Simulation summary

Formula, Space group, Functional, Result
Li2AcAlO4, I-42m, r²SCAN shifted to the HSE06 gap+SOC, RI (long-wavelength limit) 1.80; optical permittivity ε_opt 3.25; 589 nm refractive index 1.83; long-wavelength birefringence 0.032; birefringence at 589 nm 0.034; νd 52
monoclinic CrAlNa2O4, #10, HSE, calculated direct band gap 5.30 eV